[RPBE against the same mixture relaxed again] BeGeP2 in I-42d, compare: mixture: RPBE reaction energy for formation from the competing phases = -32 meV atom⁻¹
[RPBE against the same mixture relaxed again] MgBeSi2P4 in I-4, compare: mixture: RPBE reaction energy for formation from the competing phases = 52 meV atom⁻¹
[RPBE against the same mixture relaxed again] TiCo5 in Cmmm, compare: mixture: RPBE reaction energy for formation from the competing phases = -10 meV atom⁻¹
[RPBE against the same mixture relaxed again] ScBC in Cmcm, compare: mixture: RPBE reaction energy for formation from the competing phases = 103 meV atom⁻¹
[RPBE against the same mixture relaxed again] X2-scandium monosilicate, compare: mixture: RPBE reaction energy for formation from the competing phases = 7 meV atom⁻¹
[RPBE against the same mixture relaxed again] MoZn7 in Fm-3m, compare: mixture: RPBE reaction energy for formation from the competing phases = 4 meV atom⁻¹
[RPBE against the same mixture relaxed again] MoRhP in Pnma, compare: mixture: RPBE reaction energy for formation from the competing phases = 9 meV atom⁻¹
[RPBE against the same mixture relaxed again] dicobalt germanide (Co2Ge) in Pnma, compare: mixture: RPBE reaction energy for formation from the competing phases = 16 meV atom⁻¹